Simulation summary

| crystal | case | method | remark | thermochemical threshold energy at 0 K [eV] |
|---|---|---|---|---|
| gas-phase dissociative electron attachment e⁻ + TiF2(NMe2)2 → TiF2(NMe2)⁻ + NMe2 | - | PBE0-D3(BJ)//ωB97X-D3(BJ) | not checked against measurements; a ground state's spin is unsure | 2.53 |
| gas-phase dissociative ionization e⁻ + CuCp(CNMe) → Cu(CNMe)⁺ + Cp + 2 e⁻ | CNMe: methyl isocyanide | PBE0-D3(BJ)//ωB97X-D3(BJ) | not checked against measurements | 9.17 |
| electron-impact fragmentation of SnF3Br gas into the cation SnF2Br⁺ and the atomic anion F⁻ | - | ωB97M-V//ωB97X-D3(BJ) | not checked against measurements | 10.50 |
| the gas-phase dissociative electron attachment e⁻ + tBuCl → CH3CClCH3 + CH3⁻ | parent molecule: tert-butyl chloride | ωB97M-V//ωB97X-D3(BJ) | not checked against measurements | 3.64 |
| dissociative (e,2e) reaction of gas-phase InOI leading to neutral InO and the I⁺ ion | - | PBE0-D3(BJ)//ωB97X-D3(BJ) | not checked against measurements | 12.52 |
| gas-phase dissociative ionization e⁻ + EtPO3H2 → CH3CH2P(O)OH + OH⁺ + 2 e⁻ | parent molecule: ethylphosphonic acid | PBE0-D3(BJ)//ωB97X-D3(BJ) | not checked against measurements | 17.88 |
| gas-phase dissociative electron attachment e⁻ + ZrCp(NMe2)3 → ZrCp(NMe2)2⁻ + NMe2 | - | B2GP-PLYP-D3(BJ)//ωB97X-D3(BJ) | not checked against measurements; a ground state's spin is unsure | 3.56 |
| gas-phase dissociative electron attachment e⁻ + BMe(OiPr) → B(OiPr) + CH3⁻ | - | CCSD(T)//ωB97X-D3(BJ) | not checked against measurements | 2.23 |
| Cl-atom loss on electron ionization of gaseous MoCl4I (products: MoCl3I⁺ + Cl + 2 e⁻) | - | ωB97M-V//ωB97X-D3(BJ) | not checked against measurements | 10.44 |
| reaction SnHI(g) + e⁻ → SnI⁻(g) + H(g) | - | CCSD(T)//ωB97X-D3(BJ) | not checked against measurements | 0.94 |
| gas-phase DI process e⁻ + RuH(CO)3 → 2e⁻ + RuH(CO)2⁺ + CO | - | B2GP-PLYP-D3(BJ)//ωB97X-D3(BJ) | not checked against measurements | 9.11 |
| gas-phase dissociative ionization e⁻ + Si(nPr)(OMe)3 → Si(OMe)3 + nPr⁺ (rearranged) + 2 e⁻ | - | B2GP-PLYP-D3(BJ)//ωB97X-D3(BJ) | not checked against measurements | 11.11 |
| gas-phase dissociative ionization e⁻ + SiMe3(iBu) → SiMe2(iBu) + CH3⁺ + 2 e⁻ | - | ωB97M-V//ωB97X-D3(BJ) | not checked against measurements | 13.73 |
| the gas-phase dissociative ionization e⁻ + AsOF2 → AsOF⁺ + F + 2 e⁻ | - | r²SCAN-D4//ωB97X-D3(BJ) | not checked against measurements | 13.90 |
| gas-phase dissociative ionization e⁻ + NHSiMe3 → SiMe3 + NH⁺ + 2 e⁻ | parent molecule: trimethylsilylaminyl radical | ωB97M-V//ωB97X-D3(BJ) | not checked against measurements; a ground state's spin is unsure | 17.45 |
| free-electron attachment to vapor-phase SiH2(OH2) releasing one hydrogen atom and leaving SiH(OH2)⁻ as a loosely bound adduct of its fragments | - | r²SCAN-D4//ωB97X-D3(BJ) | not checked against measurements | 1.93 |
| the gas-phase dissociative electron attachment e⁻ + Bi(NMe2)3 → Bi(NMe2)2 + NMe2⁻ | - | ωB97M-V//ωB97X-D3(BJ) | not checked against measurements | 1.46 |
| gas-phase dissociative electron attachment e⁻ + SbH2Me → SbH2⁻ + CH3 | - | ωB97M-V//ωB97X-D3(BJ) | not checked against measurements | 1.07 |
| gas-phase reaction e + ReI → I⁺ + Re + 2e | - | B2GP-PLYP-D3(BJ)//ωB97X-D3(BJ) | not checked against measurements; includes a large, rough spin-orbit shift; a ground state's spin is unsure | 12.23 |
| the gas-phase dissociative ionization e⁻ + MgEtCl → MgCl + C2H5⁺ + 2 e⁻ | - | CCSD(T)//ωB97X-D3(BJ) | not checked against measurements | 10.54 |
| the gas-phase dissociative ionization e⁻ + POBr3 → POBr2⁺ + Br + 2 e⁻ | - | PBE0-D3(BJ)//ωB97X-D3(BJ) | not checked against measurements | 11.50 |
| Cl-atom loss on electron ionization of gaseous TeCl2 (products: TeCl⁺ + Cl + 2 e⁻) | - | B2GP-PLYP-D3(BJ)//ωB97X-D3(BJ) | not checked against measurements | 11.28 |
| the gas-phase dissociative ionization e⁻ + GeF4(NMe3) → GeF3(NMe3)⁺ + F + 2 e⁻ | - | PBE0-D3(BJ)//ωB97X-D3(BJ) | not checked against measurements | 11.43 |
| reaction SnH3(SH)(g) + e⁻ → SnH2(SH)⁻(g) + H(g) | - | CCSD(T)//ωB97X-D3(BJ) | not checked against measurements | 0.79 |